{"formula": "TaPt2 on GaN(0001)", "xc": "r2SCAN with HSE06 band edges", "remark": "this method failed its lab check", "electron barrier [eV]": 0.84, "hole barrier [eV]": 2.32}
{"formula": "Hg0.0625Mg0.9375S/ZnSe on ZnSe(001)", "xc": "HSE06 with spin–orbit coupling", "electron barrier from the first layer into the second [eV]": -0.145, "hole barrier from the first layer into the second [eV]": -1.339, "calculated first layer's gap [eV]": 3.808, "calculated second layer's gap [eV]": 2.323}
{"formula": "InGaAs2 (001) with a Ni3Sn4 overlayer", "xc": "r2SCAN", "interface energy [J/m²]": 0.94}
{"formula": "Bi on CdSe(0001)", "xc": "r2SCAN with HSE06 band edges", "remark": "this method failed a lab check: a barrier's change between two contacts on one III–V crystal; this method failed a lab check: a barrier's change between two nitrides or other such compounds on Si or Ge", "electron barrier [eV]": 0.11, "hole barrier [eV]": 1.30}
{"formula": "2D heterostructure PtSeS/HfSe2", "xc": "r2SCAN+rVV10 with HSE06 band edges", "remark": "this method failed a lab check: barrier for holes", "hole barrier from the lower sheet into the upper [eV]": 0.811}
{"formula": "GaAs (001) with a TaPt2 overlayer", "xc": "r2SCAN", "interface energy [J/m²]": 1.19}
{"formula": "Pm-3m YAg(110) on P-6m2 InSe(0001)", "xc": "r2SCAN+rVV10", "remark": "this method failed a lab check: work of separation", "work of separation [J/m²]": 1.66}
{"formula": "NaN3 (01-12) on top of BiTaO4 (010)", "xc": "r2SCAN+rVV10 with HSE06 band edges", "valence offset (film less substrate) [eV]": 0.40, "conduction offset (film less substrate) [eV]": 1.43}
{"formula": "InP (110) on top of ZnSe (110)", "xc": "r2SCAN+rVV10 with dielectric-dependent hybrid r2SCAN band edges", "remark": "this method missed its lab check", "conduction offset (film less substrate) [eV]": -0.45}
{"formula": "β-(Al0.375Ga0.625)2O3/β-(Al0.75Ga0.25)2O3 on a (−201) β-(Al0.375Ga0.625)2O3 substrate", "xc": "a dielectric-dependent hybrid with spin–orbit coupling", "electron barrier from the first layer into the second [eV]": 0.653, "calculated first layer's gap [eV]": 5.946, "calculated second layer's gap [eV]": 6.859}
{"formula": "In0.25Al0.75As0.3125P0.6875/Ge on Ge(110)", "xc": "HSE06 with spin–orbit coupling", "remark": "this method failed a lab check: barrier for electrons", "electron barrier from the first layer into the second [eV]": -0.063}
{"formula": "HfB2 (10-11)/Lu2SiO5 (20-1)", "xc": "r2SCAN+rVV10 with HSE06 band edges", "remark": "this method failed a lab check: a barrier's change between two metals on one substrate", "electron barrier [eV]": 2.57, "hole barrier [eV]": 3.95}